Simulation summary

When a Pt atom (bonded to 9 Pt at 2.69 to 3.02 Å and 2 Hf at 3.13 to 3.29 Å; 0.3 Å outside the electrode's outer plane) in a stack of monoclinic HfO2(010) between Pt(111) electrodes is calculated with r2SCAN ΔSCF (remark: atoms' shifts narrowly missed their lab check; one small model of the interface), the core-level Pt 4f binding-energy shift (relative to the mean line inside the electrode) is -0.15 eV. When a Pt atom (bonded to 9 Pt at 2.73 to 2.83 Å; in the electrode's outer plane) in a stack of Pt(111)/a-ZrO2/Pt(111) is calculated with LAK ΔSCF on r2SCAN geometries (remark: atoms' shifts narrowly missed their lab check; one small model of the interface), the core-level Pt 4f binding-energy shift (relative to the mean line inside the electrode) is -0.15 eV.